Computed values

PaGeO4Cl (C2/m) by r2SCAN -> Pa-site V<sub>zz</sub> -22.8 ×10²¹ V/m², quadrupole asymmetry parameter for protactinium 0.28, Ge-site V<sub>zz</sub> 5.67 ×10²¹ V/m², quadrupole asymmetry parameter for germanium 0.08, Ge NQCC (absolute value) 26.9 MHz, highest nuclear quadrupole resonance frequency of germanium 4.47 MHz
Cd(C<sub>2</sub>H<sub>6</sub>OS)<sub>2</sub>(SCN)<sub>2</sub> (P-1, triclinic) by r2SCAN+rVV10 -> N-site V<sub>zz</sub> -3.51 ×10²¹ V/m², quadrupole asymmetry parameter for nitrogen 0.25, N NQCC (absolute value) 1.74 MHz, highest nuclear quadrupole resonance frequency of nitrogen 1.41 MHz, Cd-site V<sub>zz</sub> -6.73 ×10²¹ V/m², quadrupole asymmetry parameter for cadmium 0.54
BaCa<sub>2</sub>Mg<sub>2</sub>Ga<sub>2</sub> (R-3m, rhombohedral) by r2SCAN -> Ga-site V<sub>zz</sub> 1.89 ×10²¹ V/m², quadrupole asymmetry parameter for gallium 0.00, Ga NQCC (absolute value) 7.81 MHz, highest nuclear quadrupole resonance frequency of gallium 3.91 MHz
Nb6VMo5 (Immm) by r2SCAN -> V-site V<sub>zz</sub> 0.49 ×10²¹ V/m², quadrupole asymmetry parameter for vanadium 0.37, V NQCC (absolute value) 0.615 MHz, highest nuclear quadrupole resonance frequency of vanadium 0.130 MHz
La<sub>5</sub>IrIn<sub>2</sub> (Pbam, orthorhombic) by r2SCAN -> In-site V<sub>zz</sub> 4.50 ×10²¹ V/m², quadrupole asymmetry parameter for indium 0.99, In NQCC (absolute value) 84.1 MHz, highest nuclear quadrupole resonance frequency of indium 12.8 MHz
V<sub>2</sub>FeNiIr<sub>2</sub>Al<sub>2</sub> (P-4m2, tetragonal) by r2SCAN -> Ni-site V<sub>zz</sub> -3.99 ×10²¹ V/m², quadrupole asymmetry parameter for nickel 0.47, Ni NQCC (absolute value) 15.6 MHz, highest nuclear quadrupole resonance frequency of nickel 8.10 MHz, Al-site V<sub>zz</sub> -0.49 ×10²¹ V/m², quadrupole asymmetry parameter for aluminum 0.45
BaAg<sub>2</sub>Au<sub>2</sub> (I4/mmm, tetragonal) by r2SCAN -> Ba-site V<sub>zz</sub> 3.70 ×10²¹ V/m², quadrupole asymmetry parameter for barium 0.00, Ba NQCC (absolute value) 21.1 MHz, highest nuclear quadrupole resonance frequency of barium 10.6 MHz, Ag-site V<sub>zz</sub> 4.15 ×10²¹ V/m², quadrupole asymmetry parameter for silver 0.00
CaPd<sub>5</sub>Si (P4/mmm, tetragonal) by r2SCAN -> Ca-site V<sub>zz</sub> -0.61 ×10²¹ V/m², quadrupole asymmetry parameter for calcium 0.00, Ca NQCC (absolute value) 0.604 MHz, highest nuclear quadrupole resonance frequency of calcium 0.129 MHz, Si-site V<sub>zz</sub> -0.20 ×10²¹ V/m², quadrupole asymmetry parameter for silicon 0.00